Computed values

With r2SCAN meta-GGA, we obtain for InGaZnO4 (R3m) with Nb on 6.25% of the Zn sites (7.7×10²⁰ cm⁻³) (crystal with Ga and Zn in separate layers, periodic array of neutral dopants, at the undoped r2SCAN lattice, no spin-orbit coupling) (remark: not checked against measurements; dopant states pin the Fermi level, so the carrier count is an estimate) a mean energy of the minority-spin Nb d level in the conduction band (above the valence band edge) of 4.83 eV, a bottom of the minority-spin Nb d level in the conduction band (above the valence band edge) of 4.79 eV, a top of the minority-spin Nb d level in the conduction band (above the valence band edge) of 4.95 eV, a filling of the minority-spin Nb d level in the conduction band of 0.0 % and a share on Nb of the minority-spin Nb d level in the conduction band of 63 %.

Calculations on a shorted capacitor of wurtzite Al0.67Sc0.33N (0001) between Pt(111) electrodes (8 cation planes thick, ordered alloy with zigzag chains of the rarer cation, fcc Pt strained to fit the film, abrupt single-domain model, with 1/3 N added for each outermost cation at its top interface) with PBEsol with a finer k-mesh on r2SCAN+rVV10 geometries (remark: not checked against measurements) yield an energy difference between the polarities (polarized up minus down) of -0.26 J/m².

With r2SCAN+rVV10 with HSE06 band edges, we obtain for Cr on B's site in h-BN (space group P63/mmc) (remark: less sure for a partly filled d or f shell; the host's gap may be too narrow; this method missed its lab check) a transition level above valence band (+1/0) of 2.21 eV, a transition level below conduction band (+1/0) of 3.30 eV, a transition level above valence band (0/-1) of 4.41 eV and a transition level below conduction band (0/-1) of 1.11 eV.

With LAK + Boltzmann transport with a constant mean free path, we obtain for B2 TiFe (DFT-r2SCAN optimised crystal structure) (remark: the same calculation in r2SCAN missed its lab check) an apparent carrier density from the size of the mean Hall coefficient at 295 K of 1.59 ×10²² cm⁻³ and a Hall mobility at 295 K per nm of mean free path of 1.57 cm²/(V s).

With ωB97M-V/C-PCM//B3LYP-D4 with no outer waters, we obtain for [ReO3(OH)(H2O)](aq) + H4SiO4 ⇌ [ReO3(H3SiO4)(H2O)2](aq) (ligand, in any protonation state: silicate) (remark: not checked against measurements, and ωB97M-V/SMD's mean absolute error on binding constants is 8.1 log units) a log10 of the equilibrium constant at 25 °C of -1.5.

With HSE06 hybrid DFT, we obtain for a vacancy of Si in zinc-blende SiGe (space group F-43m) (an ordered alloy, in its lowest form at each charge) (remark: the spin is unsure; not checked against measurements) a relaxation volume (charge -1, Fermi level at the valence band top) of -12.0 Å³, a relaxation volume (charge -1, Fermi level at the conduction band bottom) of -9.2 Å³, a slope of the formation energy with tensile biaxial strain in the (001) plane (charge -1, Fermi level at the valence band top) of 82 meV/%, a slope of the formation energy with tensile strain under uniaxial stress along [110] (charge -1, Fermi level at the valence band top, minimum over orientations) of 33 meV/% and a slope of the formation energy with tensile strain under uniaxial stress along [110] (charge -1, Fermi level at the valence band top, maximum over orientations) of 46 meV/%.

Calculations on (2,4-dimethylpentadienyl)(ethylcyclopentadienyl)ruthenium adsorbed on amorphous SiO2 with 4.1 OH per nm² (0.69 intact molecules per nm²) with r2SCAN+rVV10 (remark: one small patch, and a learned potential made the glass; the surface is metastable, as it has a lower form) yield a deformation energy of the surface of 0.15 eV, a deformation energy of the adsorbate of 0.10 eV, an interaction energy of the deformed adsorbate and surface of -1.49 eV and a nonlocal dispersion term of the adsorption energy of -0.61 eV.

With HSE06 hybrid DFT, we obtain for N on O's site in hexagonal La2O3 (space group P-3m1) (on the 1a site with 6 La + 6 O neighbours at a mean 2.94 Å) (remark: not checked against measurements) an emission width at 300 K (electron capture at charge 0) of 0.59 eV.

With transition-state theory on rev-vdW-DF2//r2SCAN+rVV10 (no better than guessing on published processes), we obtain for the initial uptake of bis(ethylcyclopentadienyl)ruthenium after the inhibitor aniline (100 Pa; a full layer wherever it stays) on bare Ru(0001) surface relative to amorphous Al2O3 with 7.2 OH nm⁻² (precursor pressure at the surface 10 Pa) (remark: this method missed its lab check on sticking probabilities; first steps on ideal surfaces, not a film's selectivity; one patch of a glass that a learned potential made; the slab has a lower form; this approach missed its lab check on selectivity; uptake on Ru(0001) may be too high) a log10 of the uptake rate on Ru(0001) over that on Al2O3 (150 °C) of 18.5, a log10 of the uptake rate on Ru(0001) over that on Al2O3 (250 °C) of 16.1 and a log10 of the uptake rate on Ru(0001) over that on Al2O3 (350 °C) of 14.3.

Calculations on gaseous OsI4 (name: osmium tetraiodide) with ωB97M-V//ωB97X-D3(BJ) (remark: the ion may have a lower form) yield a change in the cation's energy on relaxing from the neutral's geometry of 0.01 eV.

Calculations on interstitial C at the coincidence interface of Al-terminated θ-CuAl2(001) with Ti(0001) (interfacial solute density of one atom per 1.08 nm², 3:15 surface cells in coincidence at 15°, titanium layer strained by 0.1% and -3.6%) with DFT (PBEsol) (remark: not checked against measurements; an idealized interface, with no sites tried inside the Ti; the partner has distorted; the interface was relaxed in a higher electronic state) yield a segregation energy from an interstitial site in bulk CuAl2 (negative if bound) (most stable site) of -2.58 eV.

Calculations on the surface dissociation step CH3NC(CH3)NCH* + * → CH3NC(CH3)NC* + H* on Al/Ni-terminated NiAl(110) with optB88-vdW//rev-vdW-DF2 (remark: not checked against measurements) yield a reaction energy (each species adsorbed separately) of 0.21 eV.

With ωB97M-V//ωB97X-D3(BJ), we obtain for gas-phase Si(SiH3)F fragmenting into Si(SiH3) and atomic fluorine (remark: not checked against measurements) a bond dissociation energy at 0 K of 6.04 eV.

Calculations on the removal of one surface atom as H2O(g) on hydroxylated bixbyite Y2O3(111), with 3.1 bridging OH per nm², after adsorbing 1.0 HF per nm² (1.94 nm² cell) with HSE06//r2SCAN+rVV10 (remark: not checked against measurements; an upper bound) yield a removal energy (at the easiest site found, with any ligands taken from the surface) of 1.32 eV.

Calculations on the gas-phase dissociation GaMe2(O2CH)⁺ → GaMe2 + O2CH⁺ (rearranged) with ωB97M-V//ωB97X-D3(BJ) (remark: not checked against measurements) yield a dissociation energy at 0 K of 3.32 eV.

With r2SCAN+rVV10, we obtain for one adsorbed Co atom on the bare (100) surface of MgO (remark: this method missed its lab check on barriers) a hopping diffusion barrier in the easiest direction of 0.637 eV.

Calculations on the reaction N-H* + Hf(NO3)4 → N-Hf(NO3)3* + HNO3 on β-Si3N4(0001) with 6.0 OH and 6.0 NH per nm² (1.50 nm² cell, gas at 10 Pa) with transition-state theory on ωB97M-V//r2SCAN+rVV10 (remark: r2SCAN+rVV10 missed its lab check on sticking probabilities; includes a surface proton's move; other bonds change too; the slab has a lower form; with estimated vibrations) yield a log10 of the net rate per site in s⁻¹, ignoring competing reactions (150 °C) of -18.7, a log10 of the net rate per site in s⁻¹, ignoring competing reactions (250 °C) of -12.8, a log10 of the net rate per site in s⁻¹, ignoring competing reactions (350 °C) of -9.3 and a log10 of the net rate per site in s⁻¹, ignoring competing reactions (450 °C) of -8.3.

Calculations on C2H4* on Al-terminated Al3Ti(110) with RPBE//rev-vdW-DF2 (remark: the same calculation in rev-vdW-DF2 missed its lab check) yield an adsorption energy (negative if bound) of 0.17 eV and a formation energy (against CH4(g) and H2(g)) of 2.59 eV.

Calculations on Bi at the Hf position in monoclinic HfO2 (M_tot = 1 μ_B at q = 0, M_tot = 0 μ_B at q = -1) with DD-r2SCAN (remark: one charge is never the lowest (negative U); the host also self-traps holes; such values missed their lab check) yield an emission width at 0 K (hole capture at charge -1) of 0.53 eV.

With rev-vdW-DF2//r2SCAN+rVV10, we obtain for tetrakis(dimethylamido)hafnium adsorbed on a full inhibitor layer of 3-hexyne (bound by hexyne → C6H9* + ½ H2; 2.8 per nm²), less one molecule per cell, on bare TiN(100) (1.78 nm² cell) (remark: not checked against measurements; its electronic state is in doubt) a molecular adsorption energy (negative if bound) of -0.87 eV.

Calculations on an O atom (bonded to 2 Ga and 1 Zn; 3.44 Å from the defect) at interstitial H (charge +1; as a hydroxyl; nearest metals Zn at 2.3 Å, Zn at 2.3 Å, In at 2.6 Å, Ga at 2.8 Å and In at 3.0 Å) in amorphous indium gallium zinc oxide with an atomic ratio of In:Ga:Zn = 2:1:1 with LAK on r2SCAN geometries (remark: such values missed their lab check; a learned potential made the glass) yield a quadrupole coupling C_Q of ¹⁷O of 4.01 MHz.

Calculations on CoSb2 (space group Pnnm) (DFT-r2SCAN optimised structure, c0 < a0 < b0) with r2SCAN+SOC + Boltzmann transport with a constant mean free path (remark: the same calculation in r2SCAN missed its lab check; a component's sign depends on the scattering that is assumed; so anisotropic that a polycrystal's value can lie far from the mean) yield an ordinary weak-field Hall coefficient at 295 K (negative if electron-like) (field along a) of 0.834 ×10⁻¹⁰ m³/C, an ordinary weak-field Hall coefficient at 295 K (negative if electron-like) (field along b) of 0.916 ×10⁻¹⁰ m³/C, an ordinary weak-field Hall coefficient at 295 K (negative if electron-like) (field along c) of 21.6 ×10⁻¹⁰ m³/C and an ordinary weak-field Hall coefficient at 295 K (negative if electron-like) (averaged over directions) of 7.80 ×10⁻¹⁰ m³/C.

With HSE06 + transition-state theory with a kT/h prefactor, we obtain for an O vacancy near the interface of amorphous HfO2 on amorphous InGaZn4O7 (2.9 Å into the amorphous InGaZn4O7 from interface 2, total charge 0, reaction: the O vacancy + H2 → 2 H on its cations) (remark: one path at one site in one model; the reactants have a lower arrangement; not checked against measurements) a log10 of the zero-point-corrected forward rate per second (at 125 °C) of 8.0 and a log10 of the zero-point-corrected forward rate per second (at 400 °C) of 10.3.

Calculations on subsurface interstitial H under the Si-terminated MnP-type RhSi(011) surface (axes b < a < c, 1.3 H atoms/nm², most stable site up to 2.15 Å deep) with rev-vdW-DF2 yield a height of H above the clean surface's top atoms of -2.45 Å, a distance from H to the nearest Rh of 1.81 Å, a distance from H to the nearest Si of 2.24 Å and a Bader charge of H of -0.07 e.